Calculated properties

HSE06 hybrid DFT gives MnNb2O6 (P42/mnm) a computed energy gap of 2.30 eV.
GGA-PBEsol gives BiP (Pnma) (at 0.5 GPa) a H − H(C2/m) of -3.98 meV atom⁻¹.